DFT results

low-cristobalite SiO2 (101) facet terminated by single silanols at 4.9/nm², C atom (in C10H16, which has no bond to the surface; bonded to H and 3 C) of reacted Sr(C5Me5)2 (split into C10H15Sr (on O) and C10H16 (with H from the slab, with no bond to the surface)), surface coverage 0.61 nm⁻² by HSE06 ΔSCF on r²SCAN+rVV10 geometries (remark: not checked against measurements; other products may be lower) → core-level C 1s binding-energy shift (relative to C bonded to 3 C and Sr in gaseous Sr(C5Me5)2) 1.24 eV